{"compound": "saddle point for O migration into the Al/Co-terminated (110) surface of CoAl", "system": "the least strongly bound of 4.4 O/nm² adsorbed atoms (3 per cell), the others staying on the surface, on the path between its preferred site in the top 2.15 Å and its preferred site 2.15 to 4.3 Å below the surface", "method": "rev-vdW-DF2", "largest O-induced displacement of a host atom (all O atoms in the cell combined) [Å]": 0.51, "host-lattice strain energy per cell due to all O atoms [eV]": 1.95}